At the spline MEAM (force field) level, Si (Ia-3) shows a ΔE relative to the 2H diamond structure of 151.9 meV atom⁻¹.

According to rev-vdW-DF2, RbNb2O5 (Cmmm) (-1.5% biaxial strain in the (001) plane) has an electronic density of states near the Fermi level (within about 0.2 eV) of 0.198 states/eV per atom, a total energy per atom referenced to zero strain of 8.122 meV atom⁻¹ and an average in-plane stress (σ_xx + σ_yy)/2 (tensile > 0) of -7.062 GPa.

According to LDA, orthorhombic AgBiTeCl₂ (No. 63) has a conduction-band effective mass of 0.26 m0.

At the PBE level, orthorhombic RuVO₄ (No. 65) (at the lattice parameters of RuNbO₄) shows an electronic density of states near the Fermi level (within about 0.2 eV) of 0.834 states/eV per atom, a spin polarisation in the vicinity of the Fermi level of 8.61 % and a largest atomic spin magnetic moment of 0.699 μB.